Sr7CaP4 (space group R3m) by r²SCAN+D3(BJ) -> calculated density 2.631 g/cm3, average nearest-neighbour interatomic distance 2.938 Å, lattice parameter a 8.807 Å, lattice constant c 21.91 Å, avg. distance from Sr to its 3 NNs 2.997 Å, avg. distance from Ca to its 3 NNs 2.842 Å